Q: What does CCSD(T)//ωB97X-D3(BJ) give for the gas-phase protolysis ZnH(C2H5) + H2 → ZnH2 + C2H6 (remark: the same calculation in ωB97M-V missed its lab check on activation energies; its basis overbinds saddles with such heavy atoms, so the barrier is probably too low)?
A: The activation enthalpy at 298 K relative to the separated reactants on the singlet surface is 162.0 kJ/mol.

Q: What does PW6B95-D3(BJ)//ωB97X-D3(BJ) give for gas-phase ligand exchange between GaF₃ and SiCl₄ to form GaClF₂ and SiCl₃F (remark: not checked against measurements)?
A: The activation enthalpy at 298 K relative to the separated reactants on the singlet surface is -13.6 kJ/mol.

Q: What does ωB97M-V//ωB97X-D3(BJ) give for the gas-phase protolysis NiCp2 + PH3 → Ni(PH2)Cp + CpH (remark: this method missed its lab check on activation energies)?
A: The ΔH‡ (298 K, triplet path, vs. separated reactants) is 137.2 kJ/mol.

Q: What does PBE0-D3(BJ)//ωB97X-D3(BJ) give for the gas-phase protolysis Ti(N(CH3)2)4 + (CH3)3CNH2 → Ti((CH3)3CNH)(N(CH3)2)3 + HN(CH3)2 (remark: the same calculation in ωB97M-V missed its lab check on activation energies)?
A: The activation enthalpy at 298 K relative to the separated reactants on the singlet surface is 42.2 kJ/mol.

Q: What does PBE0-D3(BJ)//ωB97X-D3(BJ) (ωB97X-V for some structures) give for the gas-phase silylation Ni(tmeda)Cl2 + SiH2Cl2 → Ni(SiHCl2)(tmeda)Cl + HCl (tmeda: tetramethylethylenediamine) (remark: not checked against measurements)?
A: The ΔH‡ (298 K, triplet path, vs. separated reactants) is 106.7 kJ/mol.

Task: estimate the PBE0-D3(BJ)//ωB97X-D3(BJ) result for the gas-phase protonolysis Ti(CH₃CH(CH₃)O)4 + N₂H₄ → Ti(CH₃CH(CH₃)O)3(NH₂NH) + CH₃CH(CH₃)OH (remark: the same calculation in ωB97M-V missed its lab check on activation energies; the saddle lies below the separated products).
Answer: activation enthalpy at 298 K relative to the separated reactants on the singlet surface 28.2 kJ/mol

Q: What does PW6B95-D3(BJ)//ωB97X-D3(BJ) give for the gas-phase protolysis Hf(N(CH3)2)3Cp + CH3OH → Hf(N(CH3)2)3(CH3O) + CpH (remark: the same calculation in ωB97M-V missed its lab check on activation energies; part of the path wasn't followed, so the barrier may be higher)?
A: The activation enthalpy at 298 K relative to the separated reactants on the singlet surface is 58.3 kJ/mol.

Task: estimate the CCSD(T)//ωB97X-D3(BJ) result for the reaction of HfCl₄ with HBr to form HfBrCl₃ and HCl in the gas phase (remark: the same calculation in ωB97M-V missed its lab check on activation energies; its basis overbinds saddles with such heavy atoms, so the barrier is probably too low).
Answer: activation enthalpy at 298 K relative to the separated reactants on the singlet surface 23.7 kJ/mol

Q: What does CCSD(T)//ωB97X-D3(BJ) give for the reaction of MoO₂(OH)Br with H₂O to form MoO₂(OH)₂ and HBr in the gas phase (remark: the same calculation in ωB97M-V missed its lab check on activation energies; its basis overbinds saddles with such heavy atoms, so the barrier is probably too low)?
A: The activation enthalpy at 298 K relative to the separated reactants on the singlet surface is 47.3 kJ/mol.

Q: What does r2SCAN-D4//ωB97X-D3(BJ) give for the gas-phase silylation reaction MoO₂F₂ + Si₂Cl₆ → MoO₂(SiCl₃)F + SiCl₃F (remark: not checked against measurements)?
A: The activation enthalpy at 298 K relative to the separated reactants on the singlet surface is 186.8 kJ/mol.

Task: estimate the r2SCAN-D4//ωB97X-D3(BJ) result for the gas-phase H/Cl exchange between tungstenocene dihydride and TiCl₄, forming Cp2WHCl and TiHCl₃ (remark: not checked against measurements; the saddle lies below the separated products).
Answer: activation enthalpy at 298 K relative to the separated reactants on the singlet surface 89.8 kJ/mol

Task: estimate the PBE0-D3(BJ)//ωB97X-D3(BJ) result for gas-phase ligand exchange between WBr₅ and SiH₂Cl₂ to form WHBr₄ and SiHBrCl₂ (remark: not checked against measurements; strong spin-orbit coupling is left out).
Answer: Δ‡H at 298 K (doublet PES, referenced to separated reactants) 39.6 kJ/mol